Compound  Space group  System  Functional  Remark  Result
regular Si-Si bond plus Cl near the Si₄O₅N₂-on-Si(001) interface  -  in the silicon, 1.0 Å away from interface 1  HSE06  one site in one model; not checked against measurements  binding energy (positive if bound) relative to a free Cl atom (Fermi level at the VBM of Si) 2.40 eV; binding energy (positive if bound) relative to a free Cl atom (Fermi level at mid-gap of Si) 1.84 eV
carbon  Fd3̄m, No. 227  complex formed by a substitutional B dopant and a native C interstitial, charge 0, C1 but nearly Cs symmetry, atom: the defect's B, with 5 C as neighbours  r²SCAN  -  on-site force constant (stiffest axis, with all other atoms held) 37.1 eV/Å²; on-site force constant (middle axis, with all other atoms held) 35.7 eV/Å²; on-site force constant (softest axis, with all other atoms held) 31.3 eV/Å²
hexagonal La₂O₃, clean (0001) surface  -  ordered monolayer of the alcohol C4H10O (R-OH → RO* + H*, R = butyl, H* on a surface anion), molecular coverage 4.99 nm⁻², 2 per periodic cell  BEEF-vdW on rev-vdW-DF2 geometries  this kind of calculation missed its lab check; such changes were mostly too negative; includes a rearrangement of the surface  change in work function on coating (the step in the vacuum level, with no band bending) -0.78 eV
clean anatase TiO₂(101) surface  -  Cl atom (bonded to Ta, and to Ti of the surface; one of 2 alike) of intact adsorbed TaCl5, surface coverage 0.86 nm⁻²  r²SCAN+rVV10  -  bond length Cl-Ta 2.48 Å; bond length Cl-Ti (to the surface) 2.62 Å; height above the adsorbate-free surface's top heavy atom 1.6 Å
gas-phase dissociative electron attachment e⁻ + PtHMe(cod) → PtMe(cod) + H⁻  -  cod: 1,5-cyclooctadiene  B2GP-PLYP-D3(BJ)//ωB97X-D3(BJ)  not checked against measurements  thermochemical threshold energy at 0 K 2.95 eV
silicon-rich hydrogenated amorphous silicon nitride (SiN:H) with 13% H (modelled as Si52N56H16)  -  reaction Si-H + HBr → Si-Br + H2 of one molecule with one Si-H bond, at one 1.5 Å bond picked for a low transition state and for a low product, with the attacked Si bonded to 1 H, 2 N and 1 Si, and the leaving H to 1 Si  transition-state theory on r²SCAN+rVV10  not checked against measurements; the glass is a bond-switching model; no tunnelling or back reaction  log10 of the prefactor in s⁻¹ (including the zero-point term, 25 °C) 13.3; log10 of the rate constant in s⁻¹ (once the molecule is beside the bond, 400 °C) 11.2; log10 of the rate per bond in s⁻¹ (in equilibrium with the gas at 1 bar, 400 °C) 6.0; log10 of the prefactor in s⁻¹ (including the zero-point term, 400 °C) 13.4; log10 of the rate constant in s⁻¹ (once the molecule is beside the bond, 900 °C) 12.2; log10 of the rate per bond in s⁻¹ (in equilibrium with the gas at 1 bar, 900 °C) 6.2
amorphous In-Ga-Zn-O (In:Ga:Zn = 3:1:1)  -  O atom (bonded to 2 In, 1 Ga and 1 Zn; 3.56 Å from the defect) at an O vacancy with one H 2.8 Å away (charge -1; as H on metal; the missing O was bonded to 3 In; the metals nearest to the vacant site are In at 1.6 Å, In at 1.8 Å, In at 2.3 Å, In at 3.2 Å and Ga at 3.6 Å)  HSE06 on r²SCAN geometries  such values missed their lab check; a learned potential made the glass; it may ionize in a larger cell; metals trap two of the electrons, and in HSE06 such forms are almost never as stable as charge +1; the sign means little, as η is near 1  quadrupole coupling C_Q of ¹⁷O 2.95 MHz
amorphous In-Ga-Zn oxide (In:Ga:Zn = 2:3:1)  -  O atom (bonded to 1 In and 2 Ga at 1.82 to 2.26 Å) (the higher in coupling of 2 such), defect-free, quenched sample 3  r²SCAN  such values missed their lab check; a learned potential made the glass  quadrupole coupling C_Q of ¹⁷O 4.95 MHz; field-gradient asymmetry η 0.57